Computed values

With r2SCAN, we obtain for the 99Ru Mössbauer effect in ZnRu3La3 (P21/m) an average isomer shift relative to Ru metal of 0.03 mm/s.
With r2SCAN, we obtain for B2 GaRh (Pm-3m) a bulk modulus B0 of 211 GPa.
With r2SCAN, we obtain for magnesium niobate (MgNb2O6) (C2/m) a valence-band separation Ev1 − Ev2 of 0.08 eV.
With r2SCAN+rVV10, we obtain for SnBa2Te2S2 (P21/m) a ⟨V_Bader⟩(Ba) of 27.8 Å³, a ⟨V_Bader⟩(Sn) of 20.4 Å³, a ⟨V_Bader⟩(Te) of 47.3 Å³ and a ⟨V_Bader⟩(S) of 30.9 Å³.
With r2SCAN+U+rVV10, we obtain for Al2MnBr2Cl6 (C2/m) an E_f of -1.58 eV atom⁻¹.
Calculations on 1T-silicon ditelluride (P-3m1) with r2SCAN+rVV10 yield a 11 component of the elastic stiffness tensor in Voigt notation of 83.6 GPa, a 12 component of the elastic stiffness tensor in Voigt notation of 58.5 GPa, a 13 component of the elastic stiffness tensor in Voigt notation of 11.3 GPa, a 33 component of the elastic stiffness tensor in Voigt notation of 29.8 GPa, a 44 component of the elastic stiffness tensor in Voigt notation of 7.9 GPa and a 14 component of the elastic stiffness tensor in Voigt notation of -2.7 GPa.
Calculations on MgNi2O4 (Cm) with r2SCAN+U yield a Nv at 300 K of 3.4e+19 cm^-3, an energy separation to the next valence band of the same spin of 0.08 eV and a ΔE to VB top of opposite spin of 1.06 eV.
With r2SCAN+rVV10, we obtain for C18H34CoN4O14 (P-1) a first-neighbor distance r(Co–O) of 2.04 angstrom.
With r2SCAN, we obtain for Ba2ZnSe2F2 (P-4m2) an E_f of -2.70 eV atom⁻¹.
With r2SCAN+rVV10, we obtain for CoNiS4 (P2/m) a first-neighbor distance r(Co–S) of 2.22 angstrom and a first-neighbor distance r(Ni–S) of 2.24 angstrom.
Calculations on ZnNi2Ba (R-3m) with r2SCAN yield an unscreened Drude plasma energy of 4.63 eV, a minimum Drude plasma frequency over polarization directions of 2.50 eV, a lowest bulk plasmon energy of 8.85 eV, a −Re(ε)/Im(ε) at a wavelength of 633 nm of 0.07, a solar absorptance of an opaque sample of 44 % and a daylight transmission at 10 nm thickness of 32 %.
Calculations on BeBa2P2 (Ibam) with r2SCAN+rVV10 yield a pressure coefficient of the band gap dE_g/dP of -75.3 meV/GPa, a calculated change in band gap per unit volumetric strain of 3.35 eV, a calculated rate of change of the minimum vertical gap with the natural logarithm of volume of 3.10 eV and a modulus of hydrostatic compression of 44.5 GPa.
With r2SCAN+U, we obtain for SrNiP2O8 (C2/m) a 11 component of the elastic stiffness tensor in Voigt notation of 142 GPa, a 12 component of the elastic stiffness tensor in Voigt notation of 52.6 GPa, a 13 component of the elastic stiffness tensor in Voigt notation of 30.4 GPa, a 22 component of the elastic stiffness tensor in Voigt notation of 260 GPa, a 23 component of the elastic stiffness tensor in Voigt notation of 67.2 GPa and a 33 component of the elastic stiffness tensor in Voigt notation of 139 GPa.
Calculations on Pt8DyP2 (C2/m) with r2SCAN yield an optical reflectivity R at 450 nm of 53 %, an optical reflectivity R at 550 nm of 56 %, an optical reflectivity R at 633 nm of 58 % and an optical reflectivity R at 650 nm of 59 %.
Calculations on SnHgCu2Te2Se2 (Fmm2) with r2SCAN+rVV10 yield a centre of gravity of the occupied Se 4p states with respect to the Fermi energy of -3.70 eV.
With r2SCAN+rVV10, we obtain for PuCe2SrAs4 (P2/m) a magnetic moment per atom of 0.53 μB per atom.
With r2SCAN, we obtain for Ru2ErGe2 (I4/mmm) a plasma frequency of 4.37 eV, a √⟨v_F²⟩ of 5.58 ×10⁵ m/s, an electrical resistivity times electron MFP of 15.0 ×10⁻¹⁶ Ω m², an ωp,min of 3.82 eV, a highest plasma frequency ωp in any direction of 5.31 eV and a ρλ along the most favorable axis of 10.6 ×10⁻¹⁶ Ω m².
Calculations on GaZn2Ag2 (C2/c) with r2SCAN yield a n(Ga 4p) per atom summed over filled states of 3.1 and a centre of gravity of the occupied Ga 4p states with respect to the Fermi energy of -3.69 eV.
Calculations on IrV3Nb2 (P63/mmc) with r2SCAN yield an average partial charge on niobium by Bader partitioning of 0.79 e, an average partial charge on vanadium by Bader partitioning of 0.28 e and an average partial charge on iridium by Bader partitioning of -2.44 e.
Calculations on PtLa3Sb (Pnma) with r2SCAN+rVV10 yield a volume per atom of 31.4 Å^3/atom.
Calculations on Ga4Ni2HfSc (Amm2) with r2SCAN yield an E_f of -0.64 eV atom⁻¹.
Calculations on Pb2CoNpO8 (Cmmm) with r2SCAN yield a conduction-band effective mass of 1.70 mₑ.
With r2SCAN, we obtain for Ti2O(PO4)2·H2O (P21) a n(Ti 3d) per atom summed over filled states of 1.9, a barycentre of the filled part of the Ti 3d band referenced to the valence band edge Ev of -3.43 eV, a n(H 1s) per atom summed over filled states of 0.3, a barycentre of the filled part of the H 1s band referenced to the valence band edge Ev of -7.15 eV, a n(P 3p) per atom summed over filled states of 1.0 and a barycentre of the filled part of the P 3p band referenced to the valence band edge Ev of -5.03 eV.
Calculations on CeAsOSe2 (P21/m) with r2SCAN yield a charge-current spin polarization Pj of -23 %.
Calculations on YAsSe (P4/nmm) with r2SCAN yield a real permittivity ε′ at 633 nm of -0.79 and an absorptive part ε2 of the complex permittivity for 633 nm light of 4.5.
Calculations on AgTl2I3 (R-3) with r2SCAN+rVV10 yield an average partial charge on thallium by Bader partitioning of 0.60 e, an average partial charge on silver by Bader partitioning of 0.34 e and an average partial charge on iodine by Bader partitioning of -0.51 e.
Calculations on MgCuO2 (Cmmm) with r2SCAN+U yield a volume per atom of 10.4 Å^3/atom.
Calculations on SmTlP2Se6 (P21) with r2SCAN+rVV10 yield a hole mass along the a-axis of 0.67 mₑ, a b-axis hole effective mass of 1.4 mₑ and a hole effective mass along c of 4.5 mₑ.
With r2SCAN, we obtain for Y2Fe2Ga2C (C2/m) an absolute value of eQV_zz/h at the gallium nucleus of 15.5 MHz, a highest-frequency Ga NQR line of 7.76 MHz, a main component Vzz of the EFG tensor at C of -1.81 ×10²¹ V/m² and an EFG asymmetry parameter η at the C site of 0.42.
With r2SCAN+U, we obtain for Co(SO4)2 (P1) a Nv at 300 K of 7.1e+20 cm^-3, an energy separation to the next valence band of the same spin of 0.07 eV and a ΔE to VB top of opposite spin of 0.05 eV.
With r2SCAN, we obtain for the 99Ru Mössbauer effect in Ru2MnHf (Fm-3m) a chemical isomer shift of Ru relative to ruthenium metal of -0.18 mm/s, a nuclear quadrupole coupling constant of ruthenium of 0.09 mm/s, a main component Vzz of the EFG tensor at Ru of 1.21 ×10²¹ V/m² and an EFG asymmetry parameter η at the Ru site of 0.00.
Calculations on HfFe4Au (F-43m) with r2SCAN yield a nearest-neighbour spacing d(Fe–Fe) of 2.44 angstrom, a first-neighbor distance r(Fe–Au) of 2.88 angstrom and a first-neighbor distance r(Hf–Fe) of 2.88 angstrom.